Relaxed structures from a DFT study of one H atom on free-standing monolayer h-BN with a Stone-Wales defect; the relaxed defect's two sides differ

They can include metastable forms, forms that only their symmetry keeps from distorting, and reference structures, such as a clean host or a free molecule. Many lattices were held, and may come from another functional. Learned potentials proposed many of the starting structures, and made any amorphous part.

A sheet (36 B, 1 H and 36 N atoms, net moment 1 μB), relaxed in r2SCAN+rVV10:
73
Lattice="14.9898 0 0 -7.4949 12.9816 0 0 0 14" pbc="T T F"
N 6.78 10.291 6.113
N 5.575 8.188 6.182
B 4.314 8.93 6.227
B 6.835 8.879 6.181
N 4.273 10.366 6.162
B 5.532 11.014 6.245
N 8.114 8.228 6.412
B 5.622 6.79 6.489
N 3.07 8.262 6.473
B 3.081 11.138 6.451
N 6.891 6.079 6.586
B 8.146 6.792 6.564
B 1.827 9.01 6.608
B 9.323 9.002 6.642
N 1.814 10.452 6.563
N 9.401 6.081 6.748
B 7.904 11.017 6.656
N 5.646 12.384 6.674
N 3.158 12.573 6.667
B 11.961 0.249 6.801
B 9.399 0.321 6.828
B 6.918 4.659 6.833
N 4.381 6.13 6.763
B 10.628 6.83 6.843
B 3.123 6.862 6.771
N -4.41 8.29 6.806
N 0.58 8.323 6.834
N -5.735 10.462 6.769
B 0.574 11.181 6.763
N 9.447 1.759 6.943
N 8.176 3.93 6.887
B 9.435 4.636 6.866
B -0.679 9.047 6.888
B -3.193 9.057 6.919
N -0.698 10.49 6.864
N 0.611 12.618 6.856
B 6.846 0.36 7.009
N 12.016 1.701 7.032
B 10.733 2.45 6.988
B 8.183 2.49 6.967
N 10.699 3.905 6.984
N 5.666 3.976 7.04
N -3.107 6.108 7.008
B -1.892 6.883 7.046
B 0.614 6.9 7.044
N -1.929 8.332 6.965
N -3.24 10.518 6.983
B -4.529 11.248 7.013
B -1.962 11.214 6.983
B 7.046 12.468 7.037
N 6.907 1.798 7.054
B 11.937 4.645 7.077
B 4.429 4.736 7.085
N 1.891 6.209 7.101
N -1.948 12.656 7.079
B 4.284 0.407 7.248
B 13.276 2.437 7.238
B 5.668 2.536 7.159
N -0.633 6.184 7.174
N -1.785 3.923 7.254
N -4.554 12.716 7.257
N 0.29 0.607 7.371
N -0.343 1.896 7.449
N 4.407 1.852 7.352
N 3.204 4.094 7.437
B -0.594 4.753 7.358
B 1.942 4.82 7.418
B 1.771 0.66 7.472
B 3.237 2.667 7.553
N 0.688 4.153 7.617
B 0.768 2.754 7.671
N 2.001 2.029 7.761
H 7.444 11.497 7.887

A sheet (36 B, 1 H and 36 N atoms, net moment 1 μB), relaxed in r2SCAN+rVV10:
73
Lattice="14.9898 0 0 -7.4949 12.9816 0 0 0 14" pbc="T T F"
N 6.817 10.325 5.686
N 5.594 8.22 5.794
B 6.853 8.918 5.785
B 4.341 8.962 5.829
N 4.313 10.397 5.808
B 5.576 11.064 5.817
B 5.629 6.806 5.99
N 8.12 8.241 5.991
N 3.087 8.278 5.984
N 4.377 6.121 6.124
N 6.891 6.086 6.097
B 8.143 6.806 6.124
B 3.122 6.856 6.133
B 1.842 9.015 6.122
N 1.836 10.456 6.144
B 7.958 11.138 6.058
B 3.107 11.152 6.058
N 5.7 12.468 6.125
B 9.324 9.018 6.196
B 4.412 4.707 6.337
B 6.91 4.657 6.282
N 9.392 6.088 6.315
N 1.876 6.175 6.335
N 0.587 8.316 6.281
N -5.726 10.48 6.275
B 0.591 11.176 6.332
N 3.176 12.584 6.26
B 7.182 12.579 6.305
B 9.411 0.322 6.403
B 11.991 0.267 6.352
N 8.165 3.93 6.392
N 5.652 3.957 6.373
B 9.42 4.643 6.422
B 10.619 6.838 6.401
B 0.61 6.882 6.384
N -4.41 8.295 6.366
B -0.669 9.038 6.387
N -0.681 10.48 6.416
N 0.622 12.613 6.426
B 6.853 0.351 6.531
N 6.9 1.79 6.521
N 9.437 1.763 6.499
B 5.655 2.522 6.525
B 8.174 2.49 6.474
N 3.167 4.037 6.54
B 1.917 4.769 6.548
N -3.116 6.112 6.536
N -0.636 6.167 6.545
B -1.894 6.876 6.515
N -1.921 8.323 6.462
B -3.185 9.048 6.458
N -3.223 10.503 6.542
B -1.946 11.197 6.539
B 10.714 2.458 6.575
N 10.678 3.913 6.567
B 11.915 4.653 6.628
B -4.516 11.22 6.567
N -1.939 12.64 6.612
B 4.29 0.385 6.724
N 11.995 1.714 6.652
N 4.389 1.829 6.674
B 3.199 2.624 6.725
B -0.608 4.737 6.714
N -1.81 3.93 6.785
N 0.675 4.097 6.778
N -4.548 12.682 6.834
B 13.226 2.451 6.883
B 1.78 0.593 7.016
N 1.961 1.984 6.981
B 0.736 2.719 7.018
N -0.411 1.913 7.227
N 0.176 0.523 7.36
H -0.057 0.228 8.314

A sheet (36 B, 1 H and 36 N atoms, net moment 1 μB), relaxed in r2SCAN+rVV10:
73
Lattice="14.9898 0 0 -7.4949 12.9816 0 0 0 14" pbc="T T F"
N 6.792 10.25 5.675
B 5.548 10.994 5.765
B 6.833 8.851 5.887
N 4.297 10.343 5.871
N 5.67 12.432 5.928
N 5.577 8.17 6.007
B 4.327 8.912 6.029
B 7.932 11.073 5.972
N 8.111 8.211 6.087
B 3.095 11.125 6.086
B 7.097 12.548 6.138
B 11.972 0.264 6.199
B 9.32 9.005 6.211
N 1.835 10.439 6.24
N -5.745 10.477 6.216
N 3.171 12.573 6.19
B 5.619 6.775 6.32
B 8.139 6.781 6.281
N 3.087 8.252 6.296
B 9.404 0.315 6.372
N 6.887 6.069 6.375
N 9.398 6.074 6.412
N -4.412 8.288 6.383
B 1.842 8.999 6.353
N -0.684 10.476 6.45
B 0.585 11.171 6.369
N 0.621 12.61 6.42
N 12.021 1.71 6.47
N 9.445 1.754 6.487
B 10.724 2.45 6.508
B 9.426 4.629 6.508
B 10.624 6.831 6.456
N 0.591 8.311 6.546
B -0.67 9.035 6.516
B -3.186 9.05 6.464
N -3.229 10.505 6.472
B -1.955 11.205 6.508
B -4.513 11.26 6.476
B 6.848 0.347 6.572
B 8.174 2.477 6.581
N 8.172 3.919 6.564
N 10.696 3.901 6.559
B 6.909 4.643 6.58
N -3.108 6.105 6.604
N 4.38 6.114 6.6
B 3.128 6.85 6.594
N -1.923 8.319 6.556
N -1.938 12.644 6.6
N 0.244 0.678 6.667
N 6.902 1.784 6.669
B 13.255 2.456 6.717
B 11.928 4.647 6.654
B -1.888 6.873 6.661
N -4.524 12.699 6.724
B 4.279 0.384 6.788
B 5.653 2.51 6.84
N -1.793 3.918 6.82
N 5.66 3.956 6.795
N -0.633 6.167 6.836
B 0.619 6.888 6.768
N -0.344 1.889 6.919
B 4.417 4.705 6.87
N 1.889 6.192 6.883
N 4.394 1.823 7.018
B -0.593 4.735 6.999
N 3.185 4.05 7.185
B 1.935 4.792 7.169
B 1.727 0.516 7.293
B 3.205 2.607 7.287
B 0.78 2.715 7.341
N 0.672 4.118 7.311
N 1.969 1.969 7.53
H -6.122 12.877 8.325

A sheet (36 B, 1 H and 36 N atoms, net moment 1 μB), relaxed in r2SCAN+rVV10:
73
Lattice="14.9898 0 0 -7.4949 12.9816 0 0 0 14" pbc="T T F"
H -1.213 2.404 5.882
N 6.78 10.254 6.339
B 5.538 11.012 6.462
B 6.823 8.859 6.57
N 4.287 10.355 6.589
B 7.921 11.07 6.625
N 5.673 12.444 6.638
N 5.568 8.183 6.724
N 8.104 8.219 6.761
B 4.318 8.928 6.759
B 3.084 11.136 6.811
B 7.106 12.541 6.838
B 11.955 0.286 6.887
B 9.313 9.006 6.882
N -5.753 10.481 6.876
N 3.155 12.575 6.901
B 5.617 6.792 7.043
B 8.136 6.789 6.967
N 3.08 8.268 7.047
N 1.821 10.448 6.976
B 9.397 0.326 7.081
N 11.984 1.71 7.116
B 13.314 2.46 7.061
N 6.883 6.083 7.081
N 9.394 6.085 7.089
B 10.62 6.838 7.144
N -4.42 8.3 7.074
B 1.831 9.013 7.103
B 0.573 11.182 7.102
N 0.607 12.619 7.14
N 9.434 1.761 7.186
B 10.728 2.451 7.178
N 10.692 3.912 7.21
B 9.431 4.635 7.18
B -3.199 9.06 7.182
N -3.251 10.524 7.197
N -0.701 10.49 7.191
B -1.968 11.215 7.24
B -4.538 11.255 7.158
B 6.845 0.361 7.289
B 8.177 2.489 7.278
N 8.169 3.93 7.253
B 6.914 4.657 7.284
B 11.934 4.652 7.312
N -3.115 6.121 7.302
N 4.379 6.134 7.343
B 3.122 6.866 7.341
N -1.937 8.337 7.294
N 0.58 8.325 7.303
B -0.683 9.048 7.264
N -1.952 12.657 7.328
N 0.292 0.624 7.42
N 6.899 1.796 7.372
N -1.791 3.946 7.435
B -1.9 6.886 7.386
N -4.557 12.722 7.417
B 4.286 0.405 7.496
B 5.665 2.53 7.536
N 5.662 3.972 7.509
B 0.605 6.9 7.514
B 1.784 0.649 7.647
B 4.424 4.728 7.599
N -0.643 6.185 7.573
N 1.881 6.2 7.619
N -0.34 1.827 7.707
N 4.399 1.839 7.693
B -0.622 4.741 7.666
B 3.229 2.636 7.949
N 3.189 4.069 7.905
B 1.925 4.796 7.869
B 0.762 2.711 8.023
N 0.66 4.106 7.969
N 1.989 1.977 8.118

A sheet (36 B, 1 H and 36 N atoms, net moment 1 μB), relaxed in r2SCAN+rVV10:
73
Lattice="14.9898 0 0 -7.4949 12.9816 0 0 0 14" pbc="T T F"
H 7.944 12.071 5.794
N 6.779 10.254 6.461
B 5.541 10.996 6.586
B 7.971 11.064 6.635
N 4.289 10.345 6.727
B 6.836 8.874 6.765
N 5.672 12.426 6.755
N 5.586 8.194 6.948
B 11.982 0.269 7.037
N 8.121 8.229 6.96
B 4.33 8.926 6.951
N -5.71 10.481 6.994
B 3.097 11.132 6.954
N 3.176 12.579 7.035
B 7.098 12.555 6.956
B 9.337 9.013 7.06
N 1.838 10.448 7.144
B 9.416 0.327 7.222
B 8.154 6.802 7.176
N 12.034 1.711 7.32
N 9.459 1.764 7.333
N 6.904 6.092 7.302
N 9.413 6.088 7.292
B 5.636 6.804 7.273
B 10.641 6.838 7.341
N -4.397 8.299 7.265
N 3.096 8.27 7.259
B 1.848 9.013 7.295
B 0.592 11.182 7.261
B -4.508 11.255 7.287
N 0.628 12.623 7.281
B 6.861 0.363 7.428
B 8.195 2.492 7.437
B 10.746 2.455 7.361
N 8.188 3.933 7.438
N 10.712 3.908 7.424
B 9.446 4.641 7.382
B -0.662 9.047 7.447
B -3.176 9.059 7.36
N -3.223 10.521 7.357
N -0.679 10.489 7.359
B -1.946 11.216 7.394
N 6.918 1.799 7.519
B 11.95 4.647 7.534
B 6.93 4.664 7.483
N -3.093 6.112 7.496
N -1.915 8.332 7.478
N 0.599 8.325 7.5
N -4.54 12.722 7.528
N -1.934 12.659 7.462
B 4.295 0.407 7.618
N 0.308 0.596 7.557
B 13.289 2.436 7.587
N 4.401 6.143 7.575
B -1.877 6.882 7.578
B 3.141 6.871 7.568
B 5.678 2.531 7.693
N -1.775 3.918 7.699
N 5.681 3.974 7.696
B 0.627 6.9 7.72
B 1.776 0.645 7.761
N 4.412 1.84 7.828
N -0.343 1.877 7.799
B 4.441 4.73 7.804
N -0.624 6.179 7.768
N 1.9 6.207 7.845
B -0.588 4.739 7.898
B 3.234 2.633 8.085
B 0.758 2.71 8.138
N 3.206 4.068 8.093
B 1.942 4.797 8.082
N 1.99 1.978 8.206
N 0.681 4.116 8.187
